DFT results

Within DFT-r2SCAN, a (103) slab of W2B in #140 is found to have a workfunction of 4.67 eV. A (113) slab of WNi6Zn in #123 (non-spin-polarized) was studied in DFT-r2SCAN, where its workfunction equals 4.83 eV.